Simulation summary

InS3Sc3Se3 in R3, rhombohedral by MS0 (remark: doubtful: it includes the strain energy of another functional's geometry) → ΔHf -1.58 eV/atom
HgSnBi2 in P4/mmm by rVV10 (remark: doubtful: it relaxed to a cell whose proportions differ from the given one's by over 8%) → ΔHf 0.10 eV/atom
Ge2Ta2Ti in P4/mbm, tetragonal by PET-MAD-S 1.6 (machine-learned potential) → ΔHf -0.46 eV/atom
AuCuSn in I4/mmm, tetragonal by r2SCAN meta-GGA → ΔHf -0.07 eV/atom